Simulation summary

1. LaPdSn₂ (space group Cmcm): HSE06 formation energy -0.94 eV per atom
2. V₄CoNi₃Si₄ (space group Pmm2), at 8 GPa: HISS density of states within about 0.4 eV of the Fermi level 0.258 states/eV per atom